Simulation summary

MoCoGaC (P63mc) by DFT-LDA (remark: doubtful: it includes the strain energy of another functional's geometry) => energy relative to the P-3m1 structure -12.46 meV/atom
nickel dioxide (NiO$_2$) (Fm$\bar{3}$m, no. 225) by rVV10+SOC (remark: doubtful: it includes the strain energy of another functional's geometry) => energy relative to the P-3m1 structure 387.2 meV/atom